A defect pair of Ge-site B and a missing Si atom in zinc-blende Si0.5Ge0.5 (an ordered alloy, charge +1, C3v symmetry) was studied in RPBE at r2SCAN's lattice, where its ⟨d(B–Si)⟩ (defect B, 3 neighbors, 64-site cell, 1 k-point) equals 2.023 Å. A defect pair of C-site B and C-site O in zinc-blende SiC (3C polytype, charge +1, Cs symmetry) was studied in RPBE at r2SCAN's lattice, where its mean separation of the defect's boron atom from 3 neighbouring silicon atoms equals 1.894 Å and its mean separation of the defect's oxygen atom from 3 neighbouring silicon atoms equals 1.945 Å.